Simulation summary

r2SCAN-D4//ωB97X-D3(BJ) predicts that the gas-phase dissociative electron attachment e⁻ + ScCl2(OtBu) → ScCl2⁻ + OtBu (remark: not checked against measurements) has a thermochemical threshold energy at 0 K of 3.68 eV.
CCSD(T)//ωB97X-D3(BJ) gives the Fe(CO)3⁺ + N2 + 2e⁻ channel in electron ionization of gas-phase Fe(CO)3(N2) (remark: not checked against measurements; some of this molecule's thresholds have a large triples correction; spin-contaminated) a thermochemical threshold energy at 0 K of 7.97 eV.
B2GP-PLYP-D3(BJ)//ωB97X-D3(BJ) gives the reaction Mn(CF3)(CO)5(g) + e⁻ → Mn(CO)5(g) + CF3⁻(g) (remark: not checked against measurements) a thermochemical threshold energy at 0 K of 0.28 eV.
CCSD(T)//ωB97X-D3(BJ) gives the gas-phase electron-impact dissociative ionization Fe(CO)2(NO) + e⁻ → NO⁺ + Fe(CO)2 + 2e⁻ (remark: not checked against measurements; some of this molecule's thresholds have a large triples correction; spin-contaminated) a thermochemical threshold energy at 0 K of 11.24 eV.
PBE0-D3(BJ)//ωB97X-D3(BJ) predicts that the gas-phase dissociative electron attachment e⁻ + CrCp(CO)2(NO) → Cr(CO)2(NO) + Cp⁻ (remark: not checked against measurements; the double hybrid and the other functionals disagree) has a thermochemical threshold energy at 0 K of 2.52 eV.
ωB97M-V//ωB97X-D3(BJ) gives the gas-phase ion-pair formation e⁻ + YCp2Br → YCp2⁺ + Br⁻ + e⁻ (remark: not checked against measurements) a thermochemical threshold energy at 0 K of 6.36 eV.
r2SCAN-D4//ωB97X-D3(BJ) gives the ligand-cation channel of electron-impact ionization of Mg(OH)(acac) vapor, giving rearranged acac⁺, neutral Mg(OH) and 2 e⁻ (acac: acetylacetonato) (remark: not checked against measurements) a thermochemical threshold energy at 0 K of 13.46 eV.
PBE0-D3(BJ)//ωB97X-D3(BJ) gives the gas-phase dissociative ionization e⁻ + Pt(MeCp)HMe2 → PtHMe2 + MeCp⁺ + 2 e⁻ (remark: not checked against measurements; a ground state's spin is unsure) a thermochemical threshold energy at 0 K of 11.18 eV.